crystal	symmetry	system	theory	result
In₂Se₃Y₇	C2/m, #12	(001)-plane biaxial strain: +3%, cell clamped out of plane	PET-OMAD-S (machine-learned potential)	strain energy per atom 17.78 meV atom⁻¹; average in-plane normal stress (+ tensile, − compressive) 3.368 GPa
Cu3Mo13	Amm2	+0.75% shear strain between [100] and [001]	PET-OMAD-S (machine-learned potential)	strain energy per atom 0.227 meV atom⁻¹; shearing stress 0.648 GPa
Fe3Al	I4/mmm	-1% biaxial strain in the (001) plane	SevenNet-l3i5 (machine-learned potential)	strain energy per atom 0.722 meV atom⁻¹; average in-plane normal stress (+ tensile, − compressive) -0.897 GPa
Bi₂InO₆Y	Pc, #7	(001)-plane biaxial strain: +2.4%, cell clamped out of plane	PET-OMat-S (machine-learned potential)	strain energy per atom 12.59 meV atom⁻¹; average in-plane normal stress (+ tensile, − compressive) 5.211 GPa